DFT results

| compound | space group | case | functional | remark | surface energy [J/m²] | experiment |
|---|---|---|---|---|---|---|
| rhombohedral InGaNAs(11-20) surface | R3m, rhombohedral | t_film = 5.6 Å | LDA | - | 0.90 | - |
| wurtzite CdSe | P63mc | (11-20) surface, 8.6 Å film | PBEsol | - | 0.30 | - |
| bcc Nb(001) surface | - | t_film = 6.6 Å | PBE | - | 2.59 | Nb (Im-3m): mean surface energy 2.21 J/m² (at melting point, in vacuum, zero creep) |
| monoclinic Na2LiRh3O6(010) surface | C2/m, monoclinic | t_film = 4.7 Å | SevenNet-l3i5 (machine-learned potential) | - | 1.39 | - |
| orthorhombic Ta2O5(110) surface | Cmmm, orthorhombic | t_film = 11.0 Å | PBEsol | - | 0.70 | - |
| WP2 | Cmc21 | (010) surface, 5.5 Å film | SevenNet-l3i5 (machine-learned potential) | - | 0.61 | - |
| HfNb2VC4 | R3m | (11-20) surface, 4.7 Å film | PBE | - | 3.18 | - |
| tetragonal Ta4N5(001) surface | I4/m, tetragonal | t_film = 4.3 Å | PBEsol | - | 1.57 | - |
| orthorhombic Mg5ZnO6(010) surface | Cmmm, orthorhombic | t_film = 12.7 Å | r2SCAN | - | 1.08 | - |
| orthorhombic Si3C(110) surface | Imm2, orthorhombic | t_film = 16.1 Å | PBEsol | - | 1.51 | - |
| monoclinic LiMg2Sn(010) surface | Cm, monoclinic | t_film = 5.0 Å | PBEsol | doubtful: it includes the strain energy of another functional's geometry | 0.72 | - |
| In2Ga3As5 | C2 | (100) surface, 4.6 Å film | PBEsol | - | 0.92 | - |